[HSE] orthorhombic ordered Ga0.4Al0.6P0.8As0.2 in Imm2, ε_biax = -1.2% in the (010) plane: calculated band gap = 2.06 eV
[PBEsol+SOC] NaRuPb2O6 in R3: calculated band gap = 0.00 eV